{"compound": "beta-Si3N4", "system": "Al–O complex (Al_Si–O_i), charge 0, spin 1/2, about C1 symmetry, nucleus: Si with 4 N at 1.70 to 1.78 Å, 2.43 Å from the atom with the most spin", "method": "DFT-HSE06", "remark": "the isotropic part lacks core polarization", "²⁹Si A-tensor principal component of least magnitude [MHz]": 1.49, "median-magnitude eigenvalue of A(²⁹Si) [MHz]": 3.16, "²⁹Si principal hyperfine coupling constant of largest magnitude [MHz]": 3.49}
{"compound": "O vacancy near the interface of HfO2/SiO2 on the Si(001) substrate", "system": "0.3 Å into the Si from interface 1, the upper (001) face of Si against SiO2, total charge 0, reaction: among the atoms of Si-Si + HCl, a step that breaks Si-Si, Hf-Cl and O-H and forms Si-H, Si-Cl and Si-H", "method": "RPBE", "remark": "one path at one site in one model; an end point may not be fully relaxed; the path dips below its end; not checked against measurements", "E_FS − E_IS [eV]": 1.09}
{"compound": "clean Pt(111)", "system": "O atom (bonded to 3 Pt of the surface) of the adsorbed product of the step RuO4 → RuO3* + O*, coverage 0.94 per nm²", "method": "r2SCAN+rVV10", "remark": "the program warned about the relaxation's electronic state; the product may have lower forms", "distance from O to the nearest surface Pt atom [angstrom]": 2.02, "O-Pt bond length to surface (max) [angstrom]": 2.03, "vertical distance above the highest heavy atom of the adsorbate-free surface [angstrom]": 1.1}
{"compound": "Si–N bond cleavage in Si(NH2)3-NH2 (a silicon nitride cluster model) by HF2⁻ with NH4⁺ in aqueous solution", "system": "3 further explicit waters, etchant at 1 mol/L, its parts already together, associative path", "method": "ωB97M-V/SMD//B3LYP-D4", "remark": "this method missed its lab check; the change with temperature is unreliable; ωB97M-V's Si-N barriers are far below those from measured etch rates", "activation free energy at 80 °C (largest rise from the reactants or any earlier minimum) [kJ/mol]": 37.1, "log10 of the reaction rate per bond in 1/s from the Eyring equation at 80 °C with the preassociated etchant complex at 1 M": 7.4}
{"compound": "Σ25 (710)[001] symmetric tilt grain boundary in bcc Mo", "method": "r2SCAN + Landauer transport", "remark": "this method missed its lab check", "resistance–area product (RA) [fΩ m²]": 0.460, "mean probability of electron backscattering at the interface [%]": 36.2, "Landauer G/A [×10¹⁵ S/m²]": 0.7871}
{"compound": "AlHI* → AlI* + H* on the Al-terminated θ-CuAl2(001) surface", "method": "r2SCAN+rVV10//rev-vdW-DF2", "remark": "this method puts whole depositions too far uphill", "Δ_rE for separately adsorbed species [eV]": 0.34}
{"compound": "gaseous AlCl2(SMe)⁻", "system": "doublet, anion of: dichloro(methanethiolato)aluminium", "method": "ωB97X-D3(BJ)", "Hirshfeld charge on Al [e]": 0.09, "per-atom Cl Hirshfeld charge [e]": -0.36, "Hirshfeld charge on the methanethiolato ligand [e]": -0.37, "Al Hirshfeld spin population": 0.73, "minimum stockholder (Hirshfeld) spin population at an individual Cl atom": 0.07, "most positive spin population of an individual chlorine atom from Hirshfeld analysis": 0.08}
{"compound": "Al replacing In near the interface of an amorphous Al2O3 layer on amorphous In3GaZn2O8", "system": "2.3 Å into the amorphous In3GaZn2O8 from interface 1", "method": "DFT-HSE06", "remark": "one site in one model; this method missed its lab check", "Fermi level above the amorphous In3GaZn2O8 VBM at which charge states +2 and 0 have equal formation energy [eV]": 1.02}
{"compound": "transition state of the gas-phase ligand exchange Ir(EtCp)(chd) + AlCl3 → Ir(chd)Cl + Al(EtCp)Cl2", "system": "singlet path, step 1 of 2; chd: 1,3-cyclohexadiene", "method": "ωB97X-D3(BJ)", "Al-C bond distance (bond that forms during the reaction) [angstrom]": 2.07, "Mayer bond order of the Al–C bond formed in the reaction": 0.72}
{"compound": "the gas-phase dissociative ionization e⁻ + SiMe(OEt)3 → SiMe(OEt)2 + OEt⁺ (rearranged) + 2 e⁻", "method": "r2SCAN-D4//ωB97X-D3(BJ)", "remark": "not checked against measurements", "thermodynamic threshold energy at 0 K [eV]": 11.31}
{"compound": "amorphous Si4O5N2", "system": "one Cl2 molecule, at one cell's lowest site, centred 2.55 Å from the nearest atom of the undisturbed glass, closest contact Cl to O 2.80 Å", "method": "r2SCAN+rVV10", "remark": "not checked against measurements; a learned potential made the glass; for the intact gas, which may also react with the glass", "energy of solution from the gas phase (negative if energetically favourable) [eV]": 0.02, "vibrational zero-point contribution to the solution energy E_sol [eV]": 0.04}
{"compound": "CrB-type NbB", "space_group": "Cmcm, #63", "system": "(111) top surface, current in that plane and perpendicular to [10-1], single crystal with fully diffuse surfaces", "method": "r2SCAN + a Boltzmann size-effect model", "remark": "not checked against measurements; its bulk resistivity comes from a calculation that missed its lab check", "thin-film resistivity at 295 K and 5 nm thickness [uOhm cm]": 20.3, "thin-film resistivity at 295 K and 10 nm thickness [uOhm cm]": 14.9, "thin-film resistivity at 295 K and 20 nm thickness [uOhm cm]": 11.8}
{"compound": "an isolated pair of neutral Ca and Cd atoms", "system": "lowest electronic state found, head-on collision, by centre-of-mass energy", "method": "scalar-relativistic ωB97M-V", "remark": "not checked against measurements", "internuclear separation at closest approach for E = 1000 eV [angstrom]": 0.597, "internuclear separation at closest approach for E = 3000 eV [angstrom]": 0.4058}
{"compound": "monoclinic HfO2", "space_group": "P2_1/c, #14", "system": "C–Si complex (C_O–Si_Hf), charge -2, at a 4-fold site of O, C1 symmetry, local vibrational mode: the highest of 2, mainly a stretch of O-Si", "method": "PBEsol at r2SCAN's lattice", "remark": "its lab check passed, but had no case like this", "harmonic vibrational frequency [1/cm]": 873}
{"compound": "isolated neutral La–Lu atom pair", "system": "lowest electronic state found, classical scattering by the repulsive part of the potential, by centre-of-mass energy", "method": "scalar-relativistic CCSD(T)", "remark": "not checked against measurements", "σ_m at 100 eV [Å²]": 5.69, "σ_m at 300 eV [Å²]": 3.67, "σ_m at 1000 eV [Å²]": 2.10}
{"compound": "corundum (Al2O3)", "system": "Al-site Sb (Sb_Al), net spin 0 μB at charge +2 and 1 μB at charge +1", "method": "DFT-HSE06", "remark": "one charge is never the lowest (negative U); from an extrapolated curve; such barriers missed their lab check, and real ones can be far lower", "ΔE_b for electron capture, q = +2 (classical, from potential energy curves along the configuration coordinate) [eV]": 0.50}